First-principles data

- product complex of the gas-phase protolysis Pt(MeCp)(CH3)3 + HI → Pt(CH3)3I + MeCpH, singlet; MeCpH: 1-methylcyclopentadiene: PBE0-D3(BJ)//ωB97X-D3(BJ) (remark: not checked against measurements) enthalpy change from the free reactants at 298 K -61.9 kJ/mol
- β-Si3N4(0001), surface coverage 6.0 NH2 nm⁻² and 6.0 NH nm⁻², reaction N-SiH(NMe2)2* + NH3 → N-SiH(NH2)(NMe2)* + HNMe2 (co-reactant's ligand exchange; following N-H* + SiH(NMe2)3 → N-SiH(NMe2)2* + HNMe2; the grafted Si is bonded to one NH of the surface), surface supercell of 1.50 nm²: transition-state theory on rev-vdW-DF2//r2SCAN+rVV10 (remark: r2SCAN+rVV10 missed its lab check on barriers) log10(rate/s⁻¹) per free site from the gas at 1 Torr, 100 °C -15.3, log10(rate/s⁻¹) per free site from the gas at 1 Torr, 200 °C -11.8, log10(rate/s⁻¹) per free site from the gas at 1 Torr, 300 °C -9.5, log10(rate/s⁻¹) per free site from the gas at 1 Torr, 400 °C -7.8, log10 k_ads→TS (k in s⁻¹) at 100 °C -9.3, log10 k_ads→TS (k in s⁻¹) at 200 °C -5.0
- amorphous phase of In-Ga-Zn-O with 4:1:1 cation stoichiometry, O atom (bonded to 3 In and 1 Zn; 3.05 Å from the defect) at an O vacancy holding one H (charge -1; as H on metal; the missing O was bonded to 3 In and 1 Ga; nearest metals In at 1.6 Å, In at 1.7 Å, In at 2.5 Å, In at 3.3 Å and In at 3.4 Å): DFT (r2SCAN) (remark: not checked against measurements; a learned potential made the glass; it may ionize in a larger cell; metals trap two of the electrons, and in HSE06 such forms are almost never as stable as charge +1; without the cell's charged background, about 0.2 eV higher per unit of positive charge; with the core hole its sign may differ) O 1s XPS binding energy shift (initial-state approximation) referenced to the mean of all O sites in the defect-free film -0.17 eV, change in the atom's initial-state O 1s binding energy on introducing the defect -0.32 eV
- single water molecule incorporated molecularly or as two hydroxyl groups in amorphous indium gallium zinc oxide (In:Ga:Zn = 1:3:6), at a site beside a void where it rests at charge 0 as two hydroxyls, with O bonded to Ga at 1.86 Å, Ga at 1.90 Å, and O bonded to Zn at 1.97 Å, Zn at 2.04 Å, Zn at 2.07 Å, Fermi level at the conduction band minimum, against water vapour: DD-PBE0 (remark: a learned potential made the glass; not checked against measurements, and a related check on crystals missed; without dispersion; one site in one model) formation energy in charge state 0 -1.55 eV
- organosilicate glass (SiCOH) with CH2 as a quarter of its bridges (modelled as Si32C16O48H32), one Xe atom, at one cell's lowest site, centred 3.44 Å from the nearest atom of the undisturbed glass, closest contact Xe to H 3.46 Å: rev-vdW-DF2 on r2SCAN+rVV10 geometries (remark: not checked against measurements; the glass is a bond-switching model) energy of solution from the gas phase (negative if energetically favourable) -0.38 eV
- gas-phase reaction e + CH3CHF → C2H3F + H⁺ + 2e, parent molecule: 1-fluoroethyl radical: B2GP-PLYP-D3(BJ)//ωB97X-D3(BJ) (remark: not checked against measurements) E_th (thermochemical, 0 K) 15.11 eV
- silicon carbide in P63mc, #186, Al on C's site at the quadruple Shockley stacking fault (4,4) on (0001), 4H, Zhdanov sequence towards the Si face, q = -1: PBEsol on rescaled r2SCAN geometries (VASP) (remark: not checked against measurements; uncertain by about 0.01 eV from the potential step across the fault) energy change on moving the guest from a bulk cubic site on its lower-energy side of the polar fault to the site nearest the fault plane (negative if bound) 0.092 eV, energy change on moving the guest from a bulk cubic site on its lower-energy side of the polar fault to the lowest-energy site near the fault (negative if bound) 0.077 eV
- aqueous-phase ligand exchange between [NbOF(OH)2(H2O)2] and HF yielding [NbOF2(OH)(H2O)2] + H2O: ωB97M-V/SMD//B3LYP-D4 with 12 explicit outer waters plus a DLPNO-CCSD(T) correction found without them (remark: not checked against measurements, and ωB97M-V/SMD's mean absolute error on binding constants is 1.8 log units) log K value for the reaction at 25 °C 4.6
- threefold-coordinated Ge defect (bonded to three Ge) to which F is added, near the interface of SiO2 on (001)-oriented Ge, 0.7 Å from interface 1 on the Ge side: HISS (remark: one site in one model; the site was built around H, so may be tight; a lower structure may be missing; not checked against measurements) E_b(F) at constant q = 0 (vs. free F atom, E_b > 0 means bound) 4.64 eV, binding energy relative to an isolated F atom with the Fermi level at the Ge valence band maximum (positive = bound) 4.64 eV, binding energy E_b with respect to a free F atom (E_F at Ge mid-gap, E_b > 0 if bound) 4.40 eV, F detachment energy to a free atom (electron chemical potential at the Ge conduction band bottom, positive if bound) 3.94 eV
- amorphous InGaZnO4 of low density (5.24 g/cm³), In atom (neighbours O at 2.00, 2.18, 2.21 and 2.22 Å; nearest metal In at 3.03 Å; 2.19 Å from the defect) with the most spin in its sphere at an O vacancy (charge +1; the missing O was bonded to 2 In and 2 Zn; nearest metals In at 2.2 Å, Zn at 2.4 Å, In at 2.5 Å, Zn at 2.6 Å and Ga at 3.7 Å): HSE06 on r2SCAN geometries (remark: a learned potential made the glass; this form is never the stable one in HSE06) spin-up minus spin-down s-electron count in the atomic PAW sphere 0.090 electrons, l = 1 projected spin population in the atom's PAW augmentation sphere 0.052 electrons, d component of the site-projected spin magnetisation (PAW sphere) 0.006 electrons
- amorphous Al2O3 with 7.2 OH per 100 Å² of surface, reaction O-H* + MoCl5 → O-MoCl4* + HCl at a full inhibitor layer of HCOOH (bound by HCOOH + OH* → CHO2* + H2O; 4.5 per nm²), less one molecule per cell,, A = 1.11 nm², P = 10 Pa: transition-state theory on HSE06-D3(BJ)//r2SCAN+rVV10 (remark: not checked against measurements; one patch of a glass that a learned potential made; the slab has a lower form; with estimated vibrations) activation energy of the reaction from the adsorbed state, from the local Arrhenius slope at 400 °C 2.12 eV, log10 of the rate constant from the adsorbed state in s⁻¹ at 400 °C -2.6, lg(k_rev/s⁻¹), T = 400 °C 3.5, log10 of the fraction of impinging molecules that react at 400 °C -8.2
- bixbyite In2O3 in Ia-3, Na on In's site, charge -2, on the In site with 6 O at 2.18 Å, atom: O with 3 In at 2.07 to 2.16 Å and 1 Na at 2.34 Å, 2.3 Å from the defect: DFT (r2SCAN) O Bader charge q (ground state) -1.29 e, change in O Bader charge relative to the perfect crystal 0.00 e
- substitutional O at a top-layer Ni site of the Ni-terminated δ-Ni2Si(100) surface, indexed with b < a < c, O off-site after relaxation: RPBE on rescaled rev-vdW-DF2 geometries (remark: the same calculation in rev-vdW-DF2 missed its lab check on pure metals) segregation energy relative to the equivalent site 4.4 Å below the surface (negative if this site is favored) -2.16 eV
- anatase polymorph of TiO2 with substitution of 1 Ti by Ga and 1 O by Cl in every 8 formula units, most stable arrangement identified, P1 cell fully relaxed at 0 GPa: r2SCAN+rVV10 (remark: not checked against measurements) relative contribution of O orbitals to the VB edge 0.68, relative contribution of Cl orbitals to the VB edge 0.27, Ti contribution to the conduction band minimum 0.96
- amorphous phase of In-Ga-Zn-O with 2:2:1 cation stoichiometry, Zn atom (bonded to 4 O; 3.35 Å from the defect) at interstitial H (charge +1; as a hydroxyl; nearest metals Ga at 2.2 Å, Ga at 2.5 Å, Ga at 2.7 Å, In at 2.8 Å and Ga at 3.3 Å): DFT (r2SCAN) (remark: not checked against measurements; a learned potential made the glass; without the cell's charged background, about 0.2 eV higher per unit of positive charge; with the core hole its sign may differ) Zn 1s XPS binding energy shift (initial-state approximation) referenced to the mean of all Zn sites in the defect-free film 0.07 eV, change in the atom's initial-state Zn 1s binding energy on introducing the defect 0.11 eV
- anatase TiO2:In,P (1 In and 1 P at Ti sites, 8-formula-unit cell), lowest-energy config. found, stress = 0, SG Cm: r2SCAN+rVV10 (remark: not checked against measurements) smallest unit cell dimension 3.640 Å, middle lattice parameter 3.772 Å, longest unit-cell edge 9.992 Å, V/f.u. 34.30 Å³, maximum displacement from an ideal lattice site 0.67 Å
- CHCHO adsorbed on Mo(110): RPBE//rev-vdW-DF2 (remark: the same calculation in rev-vdW-DF2 missed its lab check) formation energy (gas-phase references: CH4, H2O, H2) 2.03 eV
- single Li atom on free-standing monolayer 1H-WS2 with a V_WS6 vacancy complex (one W and its six S neighbours missing): HSE06+rVV10 on r2SCAN+rVV10 geometries (remark: not checked against measurements; the empty opening is metastable; leaving the opening costs more) through-sheet diffusion barrier from where the atom lands 0.01 eV
- an interstitial H2 molecule in amorphous In-Ga oxide (In:Ga = 3:1), mean over sites beside voids: DFT (r2SCAN) (remark: a learned potential made the glass; not checked against measurements) lowest single-hop E_a (H2 → metal–H + OH, q = 0) 0.59 eV, lowest E_m (single H2 hop, q = 0) 0.79 eV
- gas-phase dissociative ionization e⁻ + WOCl4(PMe3) → WOCl3(PMe3)⁺ + Cl + 2 e⁻: PBE0-D3(BJ)//ωB97X-D3(BJ) (remark: not checked against measurements) E_th (thermochemical, 0 K) 9.50 eV
- H-loss step CHNH2* → CNH2* + H* on the ScSi(010) slab (Sc/Si-terminated, bulk cell edges c < a < b): optB88-vdW//rev-vdW-DF2 (remark: not checked against measurements; the program warned about an electronic state) reaction energy E_rxn, non-interacting separate adsorbates -0.08 eV
- m-hafnia, ruthenium-on-hafnium substitution (RuHf), charge -3, spin 1/2, about C1 symmetry, nucleus: O with 3 Hf at 2.05 to 2.15 Å, 3.11 Å from the atom with the most spin: hybrid DFT (HSE06) (remark: this charge is never the stable one) smallest-magnitude principal value of the ¹⁷O hyperfine tensor -7.01 MHz, ¹⁷O HFC principal value A_ii (second largest in magnitude) -7.07 MHz, ¹⁷O A-tensor eigenvalue of largest magnitude -15.2 MHz, core spin-polarisation contribution to A_iso(¹⁷O) 1.91 MHz
- titanium disilicide in Fddd, #70, Sc on Ti's site at the stacking fault on (001), fault vector 1/4[110], cell axes ordered b < a < c: DFT (r2SCAN) (remark: not checked against measurements) ΔE_seg (site adjacent to the fault plane, nearest position, negative = segregation favored) -0.025 eV, segregation energy at the lowest-energy site near the fault (negative = bound) -0.051 eV
- Zr-for-Al substitution at the (10-10) 180° domain wall of wurtzite-structure AlN, zigzag inversion domain wall IDB*, defect charge +1, one defect in every 93 Å² of wall plane, wall held planar throughout its motion: HSE06 on r2SCAN+rVV10 geometries (remark: not checked against measurements) domain-wall motion barrier without the defect, for the same wall area 3.071 eV